In2Ga3As4Sb [Cm], (010) surface, 6.3 Å film by revTPSS -> electron affinity (EA) 4.68 eV
YScInN3 [P3m1, no. 156] by PET-OMAD-S+D3(BJ) (machine-learned potential) -> shear modulus (VRH average) 106.6 GPa, Hill Young's modulus EH 268.7 GPa, C11 352.9 GPa, C12 114.7 GPa, C13 102.7 GPa, C33 334.3 GPa
B1 InN by optB88-vdW -> formation energy 0.02 eV per atom; vs expt.: InN (P63mc): formation enthalpy = -4.2 kcal/mol (298 K)
Pd3Cu [I4/mmm, no. 139], neutral antisite Pd on the Cu sublattice (Pd_Cu), supercell size: 32 atoms, chemical potential limit: Pd-rich by DFT-LDA (remark: doubtful: it includes the strain energy of another functional's geometry) -> formation energy E_f -0.01 eV
Ta2NbSi6 [C222, no. 21], (001) facet, 19.7 Å slab by DFT-LDA (remark: doubtful: it includes the strain energy of another functional's geometry) -> surface energy σ 2.86 J/m²
PdSe2 [Pa-3, no. 205], (010) facet, 9.5 Å slab by DFT (PBEsol) -> density of states within about 0.2 eV of the Fermi energy 0.407 states/eV per atom
orthorhombic tridymite (SiO2) [C2221], (110) surface, 13.2 Å film by DFT-LDA (remark: doubtful: it includes the strain energy of another functional's geometry) -> surface energy σ 1.94 J/m²; vs expt.: SiO2 (phase not stated): mean surface energy = 0.307 J/m² (silica)
RuGe2 [Fm-3m, no. 225], (111) facet, 6.8 Å slab by MACE-MPA-0 (machine-learned potential) -> surface energy σ 0.57 J/m²
Hf2TaC3 [I4/mmm, no. 139], (001) facet, 20.4 Å slab by DFT (PBEsol) -> density of states within about 0.2 eV of the Fermi energy 0.205 states/eV per atom
Te3SeO12 [P-1, no. 2] by DFT (PBE) -> alloy formation enthalpy from the Pnma parent compounds TeO3 and SeO3 13.81 meV atom⁻¹
GaAlNAs [P3m1], (11-20) surface, 8.8 Å film by DFT-LDA -> electron affinity (EA) 4.22 eV
IrSeTe [R3] by DFT (PBE) -> cell parameter a 8.935 Å, unit-cell parameter c 10.97 Å